WC gives PbGeSi₁₆C₂ (Cm) (remark: doubtful: it includes the strain energy of another functional's geometry) a mixing energy relative to GeSi₈C and PbSi₈C in the R3m structure of 0.882 meV atom⁻¹.